Simulation summary

When the fluorine-on-oxygen substitutional defect in amorphous indium-gallium-zinc oxide (In:Ga:Zn molar ratio of 4:1:1) (mean across sites) is calculated with DD-PBE0 + transition-state theory with r2SCAN prefactors (remark: a learned potential made the glass; not checked against measurements; a lower hop is often missed; one hop doesn't show how mobile it is), the log10 of the lowest-barrier hop rate per second, charge +1, F moving to another site, at 100 °C is -8.8, the log10 of the lowest-barrier hop rate per second, charge +1, F moving to another site, at 250 °C is -2.5 and the log10 of the lowest-barrier hop rate per second, charge +1, F moving to another site, at 400 °C is 1.0. When the vacancy–hafnium complex (V(O)–Hf(Al)) in rhombohedral perovskite lanthanum aluminate (q = +1) is calculated with DFT (r2SCAN) (remark: the vacancy's electrons may be shared out unevenly), the average Bader charge of 4 O atoms 2.2 Å from the defect center is -1.45 e, the Bader charge on a single Al atom at 2.8 Å from the defect centre is 2.19 e, the average Bader charge of 3 La atoms 2.9 Å from the defect center is 2.05 e, the Bader charge on a single O atom at 3.0 Å from the defect centre is -1.44 e, the Bader charge on a single La atom at 3.0 Å from the defect centre is 2.09 e and the average Bader charge of 2 O atoms 3.3 Å from the defect center is -1.57 e. We ran r2SCAN-D4//ωB97X-D3(BJ) on the gas-phase protolysis WH2Cp2 + HBr → WHCp2Br + H2 (remark: the same calculation in ωB97M-V missed its lab check on transition metals' reaction enthalpies) and found that its 298 K reaction enthalpy is -69.8 kJ/mol. We ran rev-vdW-DF2 on the band of the Ge-Si stretch of Si bonded to three Cl and Ge (mixed with the symmetric Si-Cl stretch of Cl bonded to Si; skeletal bend at Si bonded to three Cl and Ge; one mode per cell) at the reacting site after the step SiCl2(g) + Cl* → SiCl3* (at a surface Ge atom next to Ge) on Cl-covered Si(001)-2×1 (2.4 nm² cell) (remark: the product may have lower forms) and found that its harmonic frequency ω is 311 cm^-1. When CH3OH_ad on the molybdenum (321) facet already bearing Cp ligands at a surface density of 2.4 nm⁻² (simulation cell of 1.67 nm² in the surface plane) is calculated with optB88-vdW//rev-vdW-DF2 (remark: the same calculation in rev-vdW-DF2 missed its lab check on clean surfaces; the layer has a lower arrangement that the search missed), the adsorption energy E_ads (negative = bound) is -0.68 eV. When a free-standing (112) film of 8 cation layers cut from tetragonal (P42/nmc) HfO2 (indexed on a 3.6 × 3.6 × 5.2 Å cell, with 2 H2O taken up on each face per 36 Å² cell) is calculated with one-shot HSE06 on r2SCAN+rVV10 orbitals and geometries (remark: the same calculation in r2SCAN+rVV10 missed its lab check; it may have no barrier to the lower form; only metastable), the γ_surf (mean of both faces, relative to the crystal and free H2O at 0 K) is 0.1 J/m^2. When vacancy-assisted bismuth migration in tantalum nitride (space group P-6m2, no. 187) (substitutional on the N site, paired with V_N) is calculated with DFT (r2SCAN) (remark: not checked against measurements; a structure wasn't relaxed in its final electronic state; activation energies built on it missed their lab check), the barrier to migration parallel to the (001) plane is 4.70 eV, the E_m (3D), upper bound is 5.94 eV and the highest saddle-point energy for solute jumps, relative to the most stable solute–vacancy pair is 3.82 eV. When the gas-phase protolysis SiHI2OCH3 + CH3OH → SiI2(OCH3)2 + H2 is calculated with PBE0-D3(BJ)//ωB97X-D3(BJ) (remark: the same calculation in ωB97M-V missed its lab check on activation energies), the singlet TS enthalpy relative to isolated reactants (T = 298 K) is 98.6 kJ/mol. We ran LAK on r2SCAN geometries on an O atom (bonded to 3 In and 1 Zn; 3.23 Å from the defect) at an O vacancy (charge 0; the missing O was bonded to 1 In and 3 Zn; nearest metals In at 1.9 Å, Zn at 2.0 Å, Zn at 2.3 Å, Zn at 2.4 Å and In at 2.9 Å) in a-In-Zn-O (cation ratio In:Zn = 1:1) (remark: such values missed their lab check; a learned potential made the glass; it may ionize in a larger cell) and found that its ¹⁷O NMR quadrupolar coupling parameter C_Q is 3.74 MHz. We ran G0W0@ωB97X-D3(BJ)//ωB97X-D3(BJ) on gaseous CS2 (name: carbon disulfide) (remark: not checked against measurements) and found that its binding energy of the occupied level numbered 5 from the HOMO, degenerate sets counted once is 23.6 eV and its binding energy of the occupied level numbered 6 from the HOMO, degenerate sets counted once is 26.4 eV. When the vacancy–nitrogen complex (V(P)–N(P)) in zinc blende gallium phosphide (charge +1, atom: P with 4 Ga at 2.34 to 2.40 Å, 3.8 Å from the defect) is calculated with PBEsol ΔSCF on r2SCAN geometries (remark: such values missed their lab check, which had only other elements; one k-point can split like atoms by about 0.3 eV), the P 2p binding energy shift with respect to the pristine bulk is 0.44 eV. When the reaction Si-O + HCl → Si-Cl + H-O of one molecule with one Si-O bond in amorphous SiO2 (densified) (single 1.64 Å bond picked for low TS energy, attacked Si 4-fold coordinated by O, leaving O 2-fold coordinated by Si, bond angle at that O 133°) is calculated with transition-state theory on r2SCAN+rVV10 (remark: not checked against measurements; the glass is a bond-switching model; rough, as the saddle's unstable mode wasn't resolved; a higher saddle may lie on the way; no tunnelling or back reaction), the common logarithm of the preexponential factor A in s⁻¹ (T = 25 °C, zero-point contribution included) is 12.2, the log₁₀ of the elementary-step rate constant in s⁻¹ once the molecule has reached the bond, at 400 °C is 7.5, the base-10 logarithm of the per-bond reaction rate in s⁻¹ under equilibrium with the gas phase (p = 1 bar, T = 400 °C) is 0.0, the common logarithm of the preexponential factor A in s⁻¹ (T = 400 °C, zero-point contribution included) is 12.1, the log₁₀ of the elementary-step rate constant in s⁻¹ once the molecule has reached the bond, at 900 °C is 9.4 and the base-10 logarithm of the per-bond reaction rate in s⁻¹ under equilibrium with the gas phase (p = 1 bar, T = 900 °C) is 2.2.